DFT results

## HF + CF₃COOH (T = 280 °C, p = 15000 Pa)
B3LYP-D3(BJ) saddle energies with OrbMol vibrations in Eyring rates results
remark: the pressure is the additive's, beside 1,000 Pa of HF
additive-assisted fraction of the nitride etch rate: 0.95
log₁₀(selectivity for nitride): 3.75